CoAgCu(110) in #107, 9.2 Å thin film by PW91 → density of electronic states g(E) within roughly 0.2 eV on either side of the Fermi level 0.903 states/eV per atom, electron spin polarization in an energy window around EF -71.24 %, highest spin moment of any atom 1.816 μB
MnFeP2Te6 in #146, isolated sheet, 1-layer by r2SCAN+rVV10 (remark: doubtful) → work function 4.7 eV